Calculated properties

Task: estimate the RPBE on r2SCAN geometries result for the recoil ejection of Si from the surface of clean (100) surface of silicon with buckled dimers in a p(2×2) arrangement (kick 25° from the outward normal at a random open azimuth to the Si atom, which has 3 Si-Si bonds to the surface and is outermost, 1.18 nm² cell at 0 K) (remark: the same calculation in r2SCAN missed its lab check on differences between elements' cohesive energies).
Answer: energy cost of removing a neutral silicon atom with all atomic positions fixed 5.76 eV